[DFT (r2SCAN)] orthorhombic perovskite OsSrO3, (210) slab: WF = 4.14 eV
[r2SCAN, static, by perturbation theory] Pb(BF4)Cl (Pmn21): largest zero-frequency second-harmonic coefficient d for co-polarized fields = 0.50 pm/V, static powder d_eff = 0.27 pm/V
[r2SCAN, from the optical spectrum] orthorhombic ZnTi2O (Cmcm): intraband plasma frequency = 2.38 eV
[DFT (r2SCAN)] Ba4SnSb (I41/amd), (111) surface: surface energy γ = 0.41 J m⁻²
[hybrid DFT (HSE06)] trigonal Bi2Mn2Ca (P-3m1): calculated bandgap energy = 0.93 eV
[hybrid DFT (HSE06)] monoclinic Ac2Ca3Ge4 (P21/c): calculated min. direct gap = 0.61 eV
[at 0 K, r2SCAN] orthorhombic In3PS3 (Pmn21): maximum rij^S = 6.95 pm/V, maximum clamped n³r/ε (ε along the applied field) = 7.57 pm/V, clamped n³r along the optimal direction = 107.9 pm/V
[a photodiode's simulation (drift-diffusion, with HSE06's gap and AMSET on r2SCAN's bands)] orthorhombic MoYB4 (Pbam): photodiode 3 dB bandwidth = 22.84 GHz, efficiency-bandwidth product = 22.84 GHz, saturation photocurrent per unit area = 2599.8 A/cm², quantum efficiency under 580 nm illumination = 100 %
[perturbation theory (r2SCAN)] orthorhombic Ca3Li4P4 (Immm): clamped-ion permittivity ε∞ used for AMSET transport calculations = 8.1
[DFT (r2SCAN)] orthorhombic Sc2LiO3 (Cmmm): relative width of the superconducting gap distribution on the Fermi surface (r2SCAN functional) = 177 %, r2SCAN superconducting coherence length in the clean limit = 296 nm, intrinsic London penetration depth calculated with r²SCAN = 52 nm, λ⟨ω²⟩ (r2SCAN) = 803 meV², logarithmic average phonon frequency ω_log in r2SCAN = 37.5 meV
[DFT (r2SCAN)] orthorhombic AgCa2Sr (Cmcm): B0 = 21 GPa
[G0W0@r2SCAN] Hf4InC3 (P63/mmc): G0W0 quasiparticle lifetime of electrons 2 eV above the Fermi level = 10.9 fs, inelastic mean free path (IMFP) of 2 eV electrons from G₀W₀ = 5.0 nm, inelastic mean free path (IMFP) of 5 eV electrons from G₀W₀ = 1.0 nm, G0W0 hole lifetime at 2 eV = 12.8 fs, inelastic scattering length of holes at 2 eV in the G0W0 approximation = 5.4 nm
[r2SCAN+DMFT at 600 K with no U on the anions, paramagnetic, from the conductivity under 0.5 eV] hexagonal Ir2MgBa3O9 (P63/mmc), double counting: following, kelvin: 600, wavelength: 633: ħω_p (DMFT, σ(ω) integrated from 0 to 0.5 eV) = 2.43 eV
[DFT (r2SCAN)] monoclinic SnSrGeO5 (C2/c): cell volume per atom = 13.5 Å3/atom
[DFT (r2SCAN)] cubic Ni7Fe (Fm-3m), (110) slab: surface energy γ = 2.56 J m⁻²
[r2SCAN+rVV10] hexagonal NbCsTe3 (P63mc): calculated density = 5.66 g/cc, formation energy with respect to competing phases = 25 meV/atom, cohesive energy Ec = 3.78 eV atom⁻¹, electronic DOS g(EF) = 0.29 per eV per atom
[DFT (r2SCAN)] C14 Laves phase Mn2Th: cell volume per atom = 20.4 Å3/atom
[r2SCAN, from the optical spectrum] monoclinic PdTe5 (P2/m): intraband plasma frequency = 4.57 eV
[DFT (r2SCAN)] In2Ti5N3 (R-3m): G-modulus = 108 GPa, elastic modulus (E) = 266 GPa
[DFT (r2SCAN)] rhombohedral BiSc3B4O12 (R3): net magnetization = 0.00 μ_B/atom
[DFT (r2SCAN)] glaserite-type Ru2NaRb3O8, (01-12) slab: surface energy γ = 0.31 J m⁻²
[DFT (r2SCAN)] orthorhombic Hf2ScN2 (Immm): B0 = 178 GPa
[an optimally tuned hybrid (PBE-based)] monoclinic ZnCu2SiTe2S2 (C2): tuned fraction of short-range exact exchange = 26.4 %, spread of the Wannier function used for tuning = 0.76 Å²
[G0W0@r2SCAN, with spin-orbit coupling where it matters, at 300 K] ζ-diniobium pentoxide: G0W0 electron density-of-states effective mass = 2.67 m₀